a-Si₃N₄ slab terminated by NH₂ (4.3 nm⁻²) and NH (4.3 nm⁻²), reaction N-H* + HfI4 → N-HfI3* + HI at a full inhibitor layer of acetic acid (bound by AcOH + NH2* → C2H3O2* + NH3; 4.3 per nm²), 10 Pa gas pressure, 1.16 nm² cell
functional: transition-state theory on rev-vdW-DF2//r²SCAN+rVV10
remark: not checked against measurements; its edge-sharing tetrahedra may be unusually reactive; one patch of a glass that a learned potential made; the slab has a lower form; with estimated vibrations
E_a(from adsorbed state, 250 °C) in the Arrhenius rate law: 1.72 eV
log10[k(250 °C)/s⁻¹] for the adsorbed precursor state reacting: -3.5
log10 of the reverse rate constant in s⁻¹ at 250 °C: 8.4
log10 of the probability of reaction per gas-surface collision at 250 °C: -12.3

dimerized Si(100)-(2×1) surface saturated with one Cl atom per dimer atom, reaction Cl* + B2H6 → H* + B2H5Cl, 10 Pa gas pressure, 1.18 nm² cell
functional: transition-state theory on rev-vdW-DF2//r²SCAN+rVV10
remark: this method missed its lab check on sticking probabilities
E_a(from adsorbed state, 250 °C) in the Arrhenius rate law: 1.71 eV
log10[k(250 °C)/s⁻¹] for the adsorbed precursor state reacting: -5.3
log10 of the reverse rate constant in s⁻¹ at 250 °C: -3.3
log10 of the probability of reaction per gas-surface collision at 250 °C: -18.8

bare Cu(111) slab, reaction [C6H5S]* + HfCl4 → Cl* + [C6H5S]HfCl3 at a full inhibitor layer of benzenethiol (bound by PhSH → C6H5S* + ½ H2; 5.4 per nm²), 10 Pa gas pressure, 1.48 nm² cell
functional: transition-state theory on rev-vdW-DF2//r²SCAN+rVV10
remark: not checked against measurements; a higher saddle may lie on the way; an inhibitor lifts off the surface, over an unknown barrier; from a constrained structure, not a true saddle; with estimated vibrations
E_a(from adsorbed state, 250 °C) in the Arrhenius rate law: 0.98 eV
log10[k(250 °C)/s⁻¹] for the adsorbed precursor state reacting: 3.4
log10 of the reverse rate constant in s⁻¹ at 250 °C: 9.9
log10 of the probability of reaction per gas-surface collision at 250 °C: -11.1

bare W(110) slab, reaction HfCp(NMe2)3 → C11H22HfN3* + H* (by C-H scission; HfCp(NMe2)3 = (cyclopentadienyl)tris(dimethylamido)hafnium) at a full inhibitor layer of pyridine (bound by pyridine → C5H4N* + ½ H2; 4.7 per nm²), less one molecule per cell,, 10 Pa gas pressure, 1.48 nm² cell
functional: transition-state theory on r²SCAN+rVV10
remark: not checked against measurements; the inhibitors move aside, over an unknown barrier; with estimated vibrations
E_a(from adsorbed state, 250 °C) in the Arrhenius rate law: 1.18 eV
log10 of the pre-exponential factor for the reaction from the adsorbed state in s⁻¹ at 250 °C: 8.2
log10[k(250 °C)/s⁻¹] for the adsorbed precursor state reacting: -3.1
log10 of the probability of reaction per gas-surface collision at 250 °C: -12.4

bare Co(0001) slab, reaction Mo(NMe2)4 → C8H23MoN4* + H* (by C-H scission; Mo(NMe2)4 = tetrakis(dimethylamido)molybdenum), 10 Pa gas pressure, 0.84 nm² cell
functional: transition-state theory on rev-vdW-DF2//r²SCAN+rVV10
remark: this method missed its lab check on sticking probabilities; crowded by its periodic images; with estimated vibrations
E_a(from adsorbed state, 250 °C) in the Arrhenius rate law: 0.57 eV
log10[k(250 °C)/s⁻¹] for the adsorbed precursor state reacting: 8.1
log10 of the reverse rate constant in s⁻¹ at 250 °C: 1.6
log10 of the probability of reaction per gas-surface collision at 250 °C: 0.0

clean TiN(100), reaction WCl5 → WCl4* + Cl* at a full inhibitor layer of acetylacetone (enol) (bound by Hacac → C5H7O2* + ½ H2; 3.4 per nm²), less one molecule per cell,, 10 Pa gas pressure, 1.78 nm² cell
functional: transition-state theory on optB88-vdW//r²SCAN+rVV10
remark: not checked against measurements; from a constrained structure, not a true saddle; with estimated vibrations
E_a(from adsorbed state, 400 °C) in the Arrhenius rate law: 0.07 eV
log10[k(400 °C)/s⁻¹] for the adsorbed precursor state reacting: 12.7
log10 of the probability of reaction per gas-surface collision at 400 °C: 0.0

amorphous SiO₂ with 4.1 OH/nm², reaction O-H* + HfCl4 → O-HfCl3* + HCl at a full inhibitor layer of bis(dimethylamino)dimethylsilane (bound by SiMe2(NMe2)2 + H* → SiC4H12N* + C2H7N; 2.1 per nm²), 10 Pa gas pressure, 1.45 nm² cell
functional: transition-state theory on r²SCAN+rVV10
remark: not checked against measurements; from a constrained structure, not a true saddle; one patch of a glass that a learned potential made; the slab has a lower form; the top may be a constrained point on the way into the layer; with estimated vibrations
E_a(from adsorbed state, 250 °C) in the Arrhenius rate law: 0.57 eV
log10 of the pre-exponential factor for the reaction from the adsorbed state in s⁻¹ at 250 °C: 13.1
log10[k(250 °C)/s⁻¹] for the adsorbed precursor state reacting: 7.6
log10 of the reverse rate constant in s⁻¹ at 250 °C: 10.1
log10 of the probability of reaction per gas-surface collision at 250 °C: -0.2

bare Ru(0001) slab, reaction SiMe2(C2H4CF3)(NMe2) → C7H15F3NSi* + H* (by C-H scission; SiMe2(C2H4CF3)(NMe2) = (dimethylamino)dimethyl(3,3,3-trifluoropropyl)silane), 10 Pa gas pressure, 1.01 nm² cell
functional: transition-state theory on rev-vdW-DF2//r²SCAN+rVV10
remark: this method missed its lab check on sticking probabilities; crowded by its periodic images
E_a(from adsorbed state, 250 °C) in the Arrhenius rate law: 0.22 eV
log10[k(250 °C)/s⁻¹] for the adsorbed precursor state reacting: 10.2
log10 of the reverse rate constant in s⁻¹ at 250 °C: 3.0
log10 of the probability of reaction per gas-surface collision at 250 °C: 0.0

amorphous HfO2 with 6.7 OH per nm², reaction Ru(tmm)(CO)3 → Ru(tmm)(CO)2* + CO (Ru(tmm)(CO)3 = tricarbonyl(trimethylenemethane)ruthenium), 1.19 nm² cell, gas at 10 Pa
functional: transition-state theory on rev-vdW-DF2//r²SCAN+rVV10
remark: this method missed its lab check on sticking probabilities; one patch of a glass that a learned potential made; with estimated vibrations
E_a(from adsorbed state, 250 °C) in the Arrhenius rate law: 1.56 eV
log10[k(250 °C)/s⁻¹] for the adsorbed precursor state reacting: -2.3
log10 of the reverse rate constant in s⁻¹ at 250 °C: 9.3
log10 of the probability of reaction per gas-surface collision at 250 °C: -13.8

non-crystalline Al₂O₃ with 7.2 OH groups per square nanometre and Ru(CO)₃(tmm·H) grafted onto O by reaction of Ru(tmm)(CO)₃ with a surface O-H group, reaction Ru(CO)3(tmm·H)* + H2 → Ru(CO)2(tmm·H)(H2)* + CO, 10 Pa gas pressure, 1.11 nm² cell
functional: transition-state theory on rev-vdW-DF2//r²SCAN+rVV10
remark: not checked against measurements; a higher saddle may lie on the way; a lower path may exist; one patch of a glass that a learned potential made; the ligand could probably leave far faster unaided; the precursor's own reaction is doubtful; the saddle covers only part of the step; the saddle may be that of another motion; the slab has a lower form; with estimated vibrations
E_a(from adsorbed state, 250 °C) in the Arrhenius rate law: 1.43 eV
log10[k(250 °C)/s⁻¹] for the adsorbed precursor state reacting: 0.6
log10 of the reverse rate constant in s⁻¹ at 250 °C: 10.6
log10 of the probability of reaction per gas-surface collision at 250 °C: -12.2

bare WC(0001), ending in W, reaction Ru(EtCp)2 → C14H17Ru* + H* (by C-H scission; Ru(EtCp)2 = bis(ethylcyclopentadienyl)ruthenium) at a full inhibitor layer of aniline (bound by aniline → C6H6N* + ½ H2; 3.4 per nm²), 10 Pa gas pressure, 0.88 nm² cell
functional: transition-state theory on optB88-vdW//r²SCAN+rVV10
remark: not checked against measurements; an unconfirmed saddle; crowded by its periodic images; other bonds change too; with estimated vibrations
E_a(from adsorbed state, 250 °C) in the Arrhenius rate law: 1.47 eV
log10[k(250 °C)/s⁻¹] for the adsorbed precursor state reacting: -0.8

amorphous Si₂N₂O substrate exposing 1.7 NH₂, 3.4 OH and 3.4 NH sites per square nanometer, reaction NH2* + aniline → NHPh* + NH3, 10 Pa gas pressure, 1.18 nm² cell
functional: transition-state theory on rev-vdW-DF2//r²SCAN+rVV10
remark: this method missed its lab check on sticking probabilities; a lower path may exist; its edge-sharing tetrahedra may be unusually reactive; one patch of a glass that a learned potential made; the slab has a lower form
E_a(from adsorbed state, 250 °C) in the Arrhenius rate law: 1.48 eV
log10[k(250 °C)/s⁻¹] for the adsorbed precursor state reacting: -2.9
log10 of the reverse rate constant in s⁻¹ at 250 °C: -1.7
log10 of the probability of reaction per gas-surface collision at 250 °C: -13.9

bare Si₀.₅Ge₀.₅(100) in the p(2×2) buckled-dimer reconstruction, reaction Ge2H6 → GeH2(GeH3)* + H*, 10 Pa gas pressure, 1.22 nm² cell
functional: transition-state theory on rev-vdW-DF2//r²SCAN+rVV10
remark: this method missed its lab check on sticking probabilities; a lower path may exist; one random arrangement of the alloy
E_a(from adsorbed state, 250 °C) in the Arrhenius rate law: 0.20 eV
log10[k(250 °C)/s⁻¹] for the adsorbed precursor state reacting: 9.7
log10 of the reverse rate constant in s⁻¹ at 250 °C: -1.3
log10 of forward reaction events per site per second at 250 °C, disregarding the reverse reaction: 2.7

Cu₂O(100) slab with 5.6 bridge-bonded OH per nm² (native Cu oxide model), reaction RuCp2 → C10H9Ru* + H* (by C-H scission, and then H2O leaves to the gas, taking the surface's OH with it; RuCp2 = bis(cyclopentadienyl)ruthenium), 10 Pa gas pressure, 1.43 nm² cell
functional: transition-state theory on rev-vdW-DF2//r²SCAN+rVV10
remark: this method missed its lab check on sticking probabilities; a lower path may exist
E_a(from adsorbed state, 250 °C) in the Arrhenius rate law: 1.33 eV
log10[k(250 °C)/s⁻¹] for the adsorbed precursor state reacting: -0.1
log10 of the reverse rate constant in s⁻¹ at 250 °C: 10.5
log10 of the probability of reaction per gas-surface collision at 250 °C: -11.1

H-passivated 4H-SiC(0001) with one H atom per top-layer Si, reaction Si-H* + Hf(NMe2)4 → Si-Hf(NMe2)3* + HNMe2 (Hf(NMe2)4 = tetrakis(dimethylamido)hafnium), 10 Pa gas pressure, 0.98 nm² cell
functional: transition-state theory on rev-vdW-DF2//r²SCAN+rVV10
remark: this method missed its lab check on sticking probabilities; from a constrained structure, not a true saddle; on the hexagonally stacked one of this polytype's two terraces; with estimated vibrations
E_a(from adsorbed state, 250 °C) in the Arrhenius rate law: 0.96 eV
log10[k(250 °C)/s⁻¹] for the adsorbed precursor state reacting: 0.7
log10 of the probability of reaction per gas-surface collision at 250 °C: -14.0

bare Mo(110) slab, reaction MoCl5 → MoCl4* + Cl* at a full inhibitor layer of CF3COOH (bound by CF3COOH → C2OF3* + O* + ½ H2; 3.9 per nm²), less one molecule per cell,, 10 Pa gas pressure, 1.54 nm² cell
functional: transition-state theory on rev-vdW-DF2//r²SCAN+rVV10
remark: not checked against measurements; from a constrained structure, not a true saddle; the inhibitors move aside, over an unknown barrier; with estimated vibrations
E_a(from adsorbed state, 400 °C) in the Arrhenius rate law: 0.30 eV
log10[k(400 °C)/s⁻¹] for the adsorbed precursor state reacting: 11.0
log10 of the reverse rate constant in s⁻¹ at 400 °C: 12.2
log10 of forward reaction events per site per second at 400 °C, disregarding the reverse reaction: 4.1

bare Pt(111) slab, reaction aniline → NHPh* + H* (by N-H scission), 10 Pa gas pressure, 1.07 nm² cell
functional: transition-state theory on r²SCAN+rVV10
remark: this method missed its lab check on sticking probabilities; its electronic state is in doubt
E_a(from adsorbed state, 250 °C) in the Arrhenius rate law: 0.88 eV
log10 of the pre-exponential factor for the reaction from the adsorbed state in s⁻¹ at 250 °C: 12.5
log10[k(250 °C)/s⁻¹] for the adsorbed precursor state reacting: 4.0
log10 of the reverse rate constant in s⁻¹ at 250 °C: 8.7
log10 of the probability of reaction per gas-surface collision at 250 °C: 0.0